amorphous In-Ga oxide (In:Ga = 1:2), O atom (bonded to 1 In and 3 Ga; 2.75 Å from the defect) at an O vacancy (charge +2; the missing O was bonded to 1 In and 2 Ga; nearest metals In at 2.4 Å, Ga at 2.5 Å, Ga at 2.6 Å, Ga at 2.8 Å and Ga at 3.2 Å)
functional: LAK on r2SCAN geometries
remark: such values missed their lab check; a learned potential made the glass; includes a lasting rearrangement of the glass
quadrupole coupling C_Q of ¹⁷O: 3.62 MHz

amorphous indium gallium oxide with an atomic In:Ga ratio of 2:1, O atom (bonded to 1 In and 2 Ga; to 2 In and 1 Ga without the defect; 3.95 Å from the defect) at an O vacancy (charge 0; the missing O was bonded to 4 In; nearest metals In at 1.7 Å, In at 1.9 Å, In at 2.3 Å, In at 2.4 Å and Ga at 3.5 Å)
functional: HSE06 on r2SCAN geometries
remark: such values missed their lab check; a learned potential made the glass; it may ionize in a larger cell; the sign means little, as η is near 1
quadrupole coupling C_Q of ¹⁷O: 4.58 MHz

amorphous phase of In-Ga-Zn-O with 10:1:1 cation stoichiometry, O atom (bonded to 1 In and 3 Zn; 3.29 Å from the defect) at an O vacancy holding one H (charge -1; as H on metal; the missing O was bonded to 3 In and 1 Zn; nearest metals In at 2.1 Å, In at 2.1 Å, Zn at 2.2 Å, In at 2.6 Å and Zn at 3.7 Å)
functional: LAK on r2SCAN geometries
remark: such values missed their lab check; a learned potential made the glass; it may ionize in a larger cell; metals trap two of the electrons, and in HSE06 such forms are almost never as stable as charge +1; the sign means little, as η is near 1
quadrupole coupling C_Q of ¹⁷O: -1.80 MHz

amorphous indium gallium oxide with an atomic In:Ga ratio of 1:5, O atom (bonded to 3 Ga; 2.98 Å from the defect) at an O vacancy (charge +2; the missing O was bonded to 2 Ga; nearest metals Ga at 2.7 Å, Ga at 2.7 Å, Ga at 2.9 Å, Ga at 2.9 Å and Ga at 3.4 Å)
functional: LAK on r2SCAN geometries
remark: such values missed their lab check; a learned potential made the glass; includes a lasting rearrangement of the glass
quadrupole coupling C_Q of ¹⁷O: 5.29 MHz

amorphous Ga-Zn oxide (Ga:Zn = 5:1), O atom (bonded to 2 Ga and 1 Zn; 2.31 Å from the defect) at an O vacancy holding two H (charge 0; as two H on metals; the missing O was bonded to 3 Ga; nearest metals Ga at 1.7 Å, Ga at 1.9 Å, Ga at 2.0 Å, Ga at 3.2 Å and Zn at 3.2 Å)
functional: LAK on r2SCAN geometries
remark: such values missed their lab check; a learned potential made the glass; includes a lasting rearrangement of the glass
quadrupole coupling C_Q of ¹⁷O: 5.96 MHz

amorphous indium zinc oxide with an atomic In:Zn ratio of 1:5, O atom (bonded to 2 In and 2 Zn; 3.70 Å from the defect) at an O vacancy (charge +2; the missing O was bonded to 2 In and 2 Zn; nearest metals Zn at 2.3 Å, Zn at 2.4 Å, In at 2.4 Å, In at 2.7 Å and Zn at 2.9 Å)
functional: HSE06 on r2SCAN geometries
remark: such values missed their lab check; a learned potential made the glass
quadrupole coupling C_Q of ¹⁷O: 2.52 MHz

amorphous indium zinc oxide with an atomic In:Zn ratio of 2:1, O atom (bonded to 2 In and 2 Zn at 1.89 to 2.28 Å), defect-free, quenched sample 3
functional: LAK on r2SCAN geometries
remark: such values missed their lab check; a learned potential made the glass
quadrupole coupling C_Q of ¹⁷O: -3.10 MHz

amorphous phase of In-Ga-Zn-O with 3:2:1 cation stoichiometry, O atom (bonded to 3 In and 1 Zn; 3.53 Å from the defect) at an O vacancy holding one H (charge +1; as H on metal; the missing O was bonded to 1 Ga and 3 Zn; nearest metals Ga at 1.8 Å, Zn at 2.1 Å, Zn at 2.4 Å, Zn at 2.5 Å and In at 3.2 Å)
functional: LAK on r2SCAN geometries
remark: such values missed their lab check; a learned potential made the glass
quadrupole coupling C_Q of ¹⁷O: 1.61 MHz

amorphous In-Ga-Zn oxide (In:Ga:Zn = 4:1:1), O atom (bonded to 4 In; 3.60 Å from the defect) at an O vacancy (charge 0; the missing O was bonded to 4 In; nearest metals In at 1.9 Å, In at 2.2 Å, In at 2.3 Å, In at 2.7 Å and In at 3.9 Å)
functional: HSE06 on r2SCAN geometries
remark: such values missed their lab check; a learned potential made the glass
quadrupole coupling C_Q of ¹⁷O: -3.29 MHz

amorphous Ga2O3, O atom (bonded to 4 Ga at 1.86 to 2.34 Å), defect-free, quenched sample 5
functional: r2SCAN with semicore states
remark: such values missed their lab check; a learned potential made the glass
quadrupole coupling C_Q of ¹⁷O: -2.59 MHz

amorphous indium zinc oxide with an atomic In:Zn ratio of 1:3, O atom (bonded to 3 In; 2.65 Å from the defect) at an O vacancy holding two H (charge 0; as two H on metals; the missing O was bonded to 1 In and 3 Zn; nearest metals In at 2.0 Å, Zn at 2.1 Å, Zn at 2.1 Å, Zn at 2.3 Å and In at 3.3 Å)
functional: HSE06 on r2SCAN geometries
remark: such values missed their lab check; a learned potential made the glass
quadrupole coupling C_Q of ¹⁷O: 5.11 MHz

amorphous phase of In-Ga-Zn-O with 2:3:1 cation stoichiometry, O atom (bonded to 2 Ga; to 3 Ga without the defect; 1.68 Å from the defect) at interstitial H (charge -1; as a hydroxyl; nearest metals Ga at 2.3 Å, Zn at 2.5 Å, In at 2.6 Å, Ga at 3.1 Å and In at 3.1 Å)
functional: HSE06 on r2SCAN geometries
remark: such values missed their lab check; a learned potential made the glass; metals trap two of the electrons, and in HSE06 such forms are almost never as stable as charge +1; includes a lasting rearrangement of the glass
quadrupole coupling C_Q of ¹⁷O: -4.57 MHz

amorphous gallium zinc oxide with an atomic Ga:Zn ratio of 1:2, O atom (bonded to 1 Ga and 2 Zn; 3.45 Å from the defect) at an O vacancy with one H 2.1 Å away (charge +1; as H on metal; the missing O was bonded to 3 Ga; the metals nearest to the vacant site are Ga at 1.9 Å, Ga at 2.2 Å, Ga at 2.4 Å, Zn at 2.6 Å and Zn at 2.7 Å)
functional: HSE06 on r2SCAN geometries
remark: such values missed their lab check; a learned potential made the glass
quadrupole coupling C_Q of ¹⁷O: 5.22 MHz

amorphous phase of In-Ga-Zn-O with 1:3:6 cation stoichiometry, O atom (bonded to 1 Ga and 3 Zn at 1.91 to 2.10 Å), defect-free, quenched sample 6
functional: LAK on r2SCAN geometries
remark: such values missed their lab check; a learned potential made the glass; the sign means little, as η is near 1
quadrupole coupling C_Q of ¹⁷O: -2.40 MHz

amorphous phase of In-Ga-Zn-O with 3:1:1 cation stoichiometry, O atom (bonded to 3 In; 2.94 Å from the defect) at an O vacancy with one H 3.9 Å away (charge +1; as H on metal; the missing O was bonded to 1 In and 3 Zn; the metals nearest to the vacant site are Zn at 2.0 Å, Zn at 2.1 Å, Zn at 2.4 Å, In at 2.5 Å and In at 3.0 Å)
functional: HSE06 on r2SCAN geometries
remark: such values missed their lab check; a learned potential made the glass
quadrupole coupling C_Q of ¹⁷O: 5.30 MHz

amorphous gallium zinc oxide with an atomic Ga:Zn ratio of 1:5, O atom (bonded to 1 Ga and 2 Zn; 2.93 Å from the defect) at an O vacancy (charge 0; the missing O was bonded to 1 Ga and 3 Zn; nearest metals Ga at 1.4 Å, Zn at 1.7 Å, Zn at 2.0 Å, Zn at 2.3 Å and Zn at 3.4 Å)
functional: r2SCAN
remark: such values missed their lab check; a learned potential made the glass
quadrupole coupling C_Q of ¹⁷O: 3.64 MHz
field-gradient asymmetry η: 0.02